When an O atom (of a hydroxyl; neighbours Ga at 1.89 Å (which has 4 O), Zn at 2.02 Å (4 O); H at 0.973 Å; 0.97 Å from the defect) at interstitial H (charge +1; as a hydroxyl; nearest metals Ga at 2.4 Å, Zn at 2.5 Å, Ga at 2.7 Å, Ga at 3.4 Å and Zn at 3.5 Å) in a-InGaZnO4 at a low density of 5.24 g/cm³ is calculated with HSE06 on r²SCAN geometries (remark: such values missed their lab check; a learned potential made the glass), the quadrupole coupling C_Q of ¹⁷O is -6.74 MHz and the field-gradient asymmetry η is 0.70.